Calculated properties

| Crystal | System | Theory | Remark | E_seg,FS (interstitial site in bulk IrAl, solute on the TaN fracture surface, negative if favourable) [eV] |
|---|---|---|---|---|
| interstitial H segregated to the IrAl(110)/WC-structured TaN(0001) interface with Ta termination of the TaN | solute coverage 1 atom per 1.14 nm², 9:16 coincidence cell, 5.9° rotation, TaN strained -0.4% and -4.2% | r2SCAN meta-GGA | not checked against measurements; an idealized interface, with no sites tried inside the TaN; the host has moments that may be an artifact; the conductor would break within itself first | -3.16 |